Mo1 Re1 Se4 (space group No. 59)
functional: rVV10
remark: without LO-TO splitting
highest zone-center phonon frequency: 290 cm-1

dinickel boride (space group No. 140), Fe_Ni, 1 in 16
functional: DFT-PBEsol
substitution energy: 0.2 eV

Y3ZnGa2 (space group P-3m1), (10-10) surface, 8.6 Å film
functional: DFT-r2SCAN
work function: 3.4 eV

(100)-oriented As2 Hf1 Ti2 Zr1 surface (space group No. 107), 5.6 Å film
functional: DFT-HSE06
theoretical band gap: 0.0 eV

(010)-oriented F2 O3 Sr4 surface (space group No. 12), 5.4 Å film
functional: DFT-r2SCAN
electron affinity: 1.3 eV

Br6 Pb1 Th1 (space group No. 163)
functional: MACE-MPA-0 (machine-learned potential)
elastic constant C44: 9.21 GPa
highest zone-centre vibration of the computed cell: 209.7 cm⁻¹
Poisson's ratio (Hill average): 0.264
longitudinal speed of sound in a polycrystal: 2.146 km/s
transverse speed of sound in a polycrystal: 1.215 km/s
elastic Debye temperature: 118.4 K

(100)-oriented Co1 Ge2 Hf2 surface (space group No. 127), 6.2 Å film
functional: DFT-PBEsol
density of states within about 0.2 eV of the Fermi level: 1.119 states/eV per atom

Ag1 Bi1 Cu1 K4 Sb1 (space group No. 8)
functional: PET-OMAD-S (machine-learned potential)
volume: 33 Å³/atom

Ge9 Pd25 (space group No. 147), Al_Ge (8-fold site), 1 in 9
functional: DFT-HSE06
remark: doubtful: it includes the strain energy of another functional's geometry
substitution energy: -0.6 eV

(100)-oriented B1 N1 Ti2 surface (space group No. 63), 4.7 Å film
functional: DFT-HSE06
density of states within about 0.2 eV of the Fermi level: 0.461 states/eV per atom

lanthanum dibromide, Cl_Br in a sheet, 1 in 24
functional: DFT-r2SCAN
remark: doubtful: the cells may differ in a second way, such as a distortion that only some of them made, so their differences needn't come from the stated change
work function: 4.0 eV

cubic BaFeO3, Cs_Ba, 1 in 8
functional: optB88-vdW
remark: doubtful
density of states within about 0.4 eV of the Fermi level: 0.323 states/eV per atom
spin polarisation near the Fermi level: -20.48 %